Computed values

crystal, symmetry, case, functional, remark, result
tetragonal IrTi3O, #140, "Fe-on-Ir substitution (Fe(Ir)), substitution level 1/8", BLYP, -, density of states within about 0.4 eV of the Fermi level 0.814 states/eV per atom
trigonal SnHfS3Te, #156, "Cl-on-S substitution (Cl(S)) (site 1 of 3), substitution level 1/12", r2SCAN+D3(BJ), -, density of states within about 0.4 eV of the Fermi level 0.384 states/eV per atom
La3Ga3Ge, Imm2, -, r2SCAN, -, density of states within about 0.4 eV of the Fermi level 0.668 states/eV per atom
tetragonal TiErGe, #129, "(001) slab, thickness t = 7.6 Å", PBEsol+DMFT, -, largest lasting moment of a d shell in the paramagnet 0.362 μB; largest instantaneous moment of a d shell 1.657 μB; mass enhancement of the quasiparticles 1.352
Hf2NiGeSi, -, "(010) film, about 8 Å thick (on the ordered crystal's own axes)", HSE06, -, computed band gap 0.00 eV
In4GaB2As7, Imm2, "neutral As vacancy (next to 4 In), 28-atom cell", HSE06, -, computed gap between filled and empty levels 0.000 eV
tetragonal Sr8Sb5Te, #82, "neutral Sr vacancy defect (Vac(Sr)) (site 2 of 2), 28-atom cell, chemical potentials of the pure elements", GAM, doubtful: it includes the strain energy of another functional's geometry, defect formation energy 2.15 eV
hexagonal InAu2Ca, #194, "Ga-on-In substitution (Ga(In)), substitution level 1/8", PET-OMat-S (machine-learned potential), -, substitution energy 0.15 eV